Computed values

Formula	Symmetry	System	Functional	Remark	Result
amorphous Si2N2O with 1.7 NH2, 3.4 OH and 3.4 NH per nm²	-	etch step (*O)Si(OH)3 + H2O(g) → *OH + Si(OH)4(g) (H2O breaking the last Si-O back bond, with a neighbouring group of the surface as the proton's relay; once the site has reacted with 2 H2O), at the Si that starts bonded to O at 1.62, O at 1.62, O at 1.63 and O at 1.63 Å, whose 1.62 Å bond breaks, 1.18 nm² cell	rev-vdW-DF2//r2SCAN+rVV10	r2SCAN+rVV10 missed its lab check on barriers; its edge-sharing tetrahedra may be unusually reactive; one patch of a glass that a learned potential made; one site of one small amorphous model; the surface is metastable, as it has a lower form	forward barrier from the adsorbed state 1.33 eV; transition-state energy relative to the separated reactants 0.86 eV; ΔE‡_rev (adsorbed products → TS) 1.01 eV; overall activation barrier including desorption (largest uphill energy difference from any state to a later one) 1.43 eV
polar Pca2₁ phase of Hf0.5Zr0.5O2 with 6.25 cat.% Ba and 12.5 cat.% Ta	-	stress-free, one quasi-random Hf13Zr13Ta4Ba2O64 cell, uniform polarization reversal with the polar and spacer layers swapping roles	r2SCAN+rVV10	this method missed its lab check; another path to the same state is lower; real films switch at far lower fields	ideal coercive field from the steepest point of the switching energy profile, forward 11.5 MV/cm; theoretical intrinsic coercivity from the steepest slope of the polarization-reversal path, backward 9.9 MV/cm
reaction CoCp(CO)2* → Co(CO)2* + (Cp)* on Si-terminated CoSi2(111) precovered with 3.4 (Cp) per nm²	-	1.49 nm² cell	harmonic transition-state theory on RPBE//rev-vdW-DF2	the barrier may be far too high, as the path may not begin at the reactant's lowest pose; the layer rearranges into a higher form than its reference, and a lower one may exist; the search may have missed a lower arrangement of the layer; DFT didn't follow the whole path; may be too fast, as any rise to the separated fragments isn't counted	log10 of the reactive sticking coefficient at 300 °C, neglecting site blocking by the layer -33.8
tetragonal SnO2	P42/mnm	rutile-type structure, in shear on (110) along [001], other stresses relaxed	GGA-PBEsol	-	shear force per unit deformed area at 21% shear strain 16.4 GPa; shear force per unit deformed area at 24.5% shear strain 17.9 GPa; shear force per unit deformed area at 28% shear strain 18.6 GPa; shear force per unit deformed area at 31.5% shear strain 18.1 GPa
clean wurtzite ZnO(10-10)	-	ordered monolayer of the phosphonic acid C12H24F3O3P (R-PO(OH)2 → RPO3H* + H*, R = 12,12,12-trifluorododecyl, H* on a surface anion), 2.98 molecules per nm², 1 per cell	rev-vdW-DF2	this kind of calculation missed its lab check	coating thickness t (highest atom of the surface before coating to highest atom of the monolayer, H ignored) 13.1 Å
decomposition of chemisorbed or physisorbed CH3OH to surface-bound CH3O and H on Al/Ru-terminated RuAl(110)	-	-	harmonic transition-state theory on RPBE//rev-vdW-DF2	-	log10 of the forward rate constant in s⁻¹ at 200 °C 8.2; log10 of the forward rate constant in s⁻¹ at 300 °C 9.1; log10 of the forward rate constant in s⁻¹ at 400 °C 9.8; log10(k_rev/s⁻¹) at 300 °C, per site at unit coverages 2.6; log10 of the probability of reaction per surface impingement from the gas at 300 °C -6.0
zinc-blende GaAs	-	Rh_i, net spin 1 μB at charge 0 and 0 μB at charge -1	HISS	other motions may carry the capture; one vibration describes it poorly; such barriers missed their lab check, and real ones can be far lower	non-radiative hole-capture barrier by Marcus theory, starting from charge state -1 0.34 eV
bixbyite Y2O3	-	Zr_Y–F_O center, charge -2, on the Y site with 6 O at 2.25 to 2.33 Å	r²SCAN	the ground state's spin is unsure	Bader charge of one Y atom 2.1 Å from the defect center 2.05 e; Bader charge of one O atom 2.2 Å from the defect center -1.47 e; Bader charge of one Y atom 2.3 Å from the defect center 2.07 e; Bader charge of one O atom 2.6 Å from the defect center -1.46 e; Bader charge of one Y atom 3.0 Å from the defect center 1.56 e; Bader charge of one O atom 3.1 Å from the defect center -1.45 e
diamond (C)	-	N_C–Al_C center, charge -2, atom: C with 3 C at 1.51 to 1.52 Å and 1 Al at 1.87 Å, 1.9 Å from the defect	HSE06 ΔSCF on r2SCAN geometries	such values missed their lab check; one k-point can split like atoms by about 0.3 eV	C 1s BE shift vs. pristine crystal -3.92 eV
tetragonal Al2SbAs	P-4m2	Mg_Al, an ordered alloy	r2SCAN+rVV10	-	number of unpaired electrons in the 0 charge state 1; number of unpaired electrons in the -1 charge state 0.0
reaction Ir(C2H4)2(acac)* → Ir(C2H4)(acac)* + C2H4* on Ir(211) precovered with 5.5 H per nm²	-	1.82 nm² cell, acac: acetylacetonate	harmonic transition-state theory on r2SCAN+rVV10//rev-vdW-DF2	the same calculation in rev-vdW-DF2 missed its lab check on clean surfaces' barriers; DFT didn't follow the whole path; may be too fast, as any rise to the separated fragments isn't counted	log10 of the forward rate constant in s⁻¹ at 200 °C 11.5; log10 of the forward rate constant in s⁻¹ at 300 °C 11.7; log10 of the forward rate constant in s⁻¹ at 400 °C 11.9; log10 of the reactive sticking coefficient at 300 °C, neglecting site blocking by the layer 0.0
RuCl4 on Ru(0001) with 7.9 preadsorbed CO per nm²	-	1.02 nm² cell	r2SCAN+rVV10//rev-vdW-DF2	the same calculation in rev-vdW-DF2 missed its lab check on clean surfaces; it may split as it lands; may be bound too weakly, as this method favours another spin	adsorption energy penalty vs. the clean surface (positive = weaker binding) 2.11 eV
monoclinic HfO2	P21/c	N on O's site next to interstitial Li, charge -1, spin 1/2, on the O site with 4 Hf at a mean 2.20 Å, about C1 symmetry, nucleus: Hf with 7 O at 2.11 to 2.26 Å and 1 Li at 2.80 Å, with the most spin	PBEsol on HSE06 geometries	this charge is never the stable one	Voronoi atomic spin population ρ 0.189 electrons
wurtzite AlN	-	Y_Al–Hf_Al center, charge -1, spin 1, about Cs symmetry, nucleus: Al with 4 N at 1.82 to 1.90 Å, 5.47 Å from the atom with the most spin, mean of 2 alike	r2SCAN on HSE06 geometries	-	Voronoi atomic spin population ρ 0.008 electrons
parallel bilayer MoS2 on the sliding pathway with initial state AbA BcB and final state AbA CaC	-	under a vertical pressure of 0.5 GPa, sites lettered from the bottom, anions in capitals	rev-vdW-DF2	not checked against measurements	peak shear stress between the layers 619 MPa
extra Ni atom in densified amorphous SiO2	-	charge +1, mean over cells	r²SCAN	the glass is a bond-switching model	q_Bader(Ni) at the starting point of migration 0.76 e; total magnetic moment in the initial state of migration 1 μ_B; Ni nearest-neighbor distance before migration 2.02 Å; distortion energy of the amorphous matrix in the initial state of migration 0.60 eV